crystal	system	method	remark	electron barrier shift (positive for an increase in effective work function) [eV]
O on N's site in a stack of monoclinic HfO2(001) between TiN(111) electrodes	3.5 Å inside the electrode from interface 1, at a site bonded to 6 Ti, 6.3×10¹³ per cm²	r²SCAN	one site in one model; only its sign was checked against measurements	-0.01
aluminum on titanium's site in a stack of monoclinic ZrO2(010) sandwiched between TiN(001) electrodes with 5.5 more oxygen atoms per nm²	d = 1.0 Å from the electrode's outermost plane, interface 1, 5 N + 1 O coordination, 9.2×10¹³ cm^-2	HSE	one site in one model; the defect moves or rebonds away from this site; only its sign was checked against measurements	-0.07